Calculated properties

| Compound | Case | Method | Remark | Quadrupole coupling C_Q of ¹⁷O [MHz] |
|---|---|---|---|---|
| glassy InGaZnO4 | O atom (bonded to 1 Ga and 2 Zn; 2.93 Å from the defect) at an O vacancy (charge 0; the missing O was bonded to 2 Ga and 1 Zn; nearest metals In at 2.1 Å, Zn at 2.1 Å, Ga at 2.2 Å, Ga at 2.9 Å and In at 3.2 Å) | LAK on r²SCAN geometries | such values missed their lab check; a learned potential made the glass | 4.96 |